{"formula": "BaPtZn2Si", "sg": "I4mm, no. 107", "xc": "r²SCAN", "calculated E_g [eV]": 0.00}
{"formula": "Fe3Ge", "sg": "Fm-3m", "case": "+2% biaxial strain in the (110) plane", "xc": "WC", "calculated E_g [eV]": 0.00}